Simulation summary

low-density non-crystalline InGaZnO₄ (mass density 5.53 g/cm³), O atom (bonded to 1 In, 1 Ga and 2 Zn; 3.33 Å from the defect) at interstitial H (charge -1; as a hydroxyl; nearest metals Ga at 2.6 Å, Ga at 2.7 Å, Zn at 2.8 Å, In at 2.9 Å and In at 3.0 Å) by r²SCAN (remark: not checked against measurements; a learned potential made the glass; metals trap two of the electrons, and in HSE06 such forms are almost never as stable as charge +1; includes a lasting rearrangement of the glass; without the cell's charged background, about 0.2 eV higher per unit of positive charge; with the core hole its sign may differ) → O 1s XPS binding energy shift (initial-state approximation) referenced to the mean of all O sites in the defect-free film -0.34 eV, O 1s binding energy shift in the initial-state approximation, relative to the same atom without the defect -0.34 eV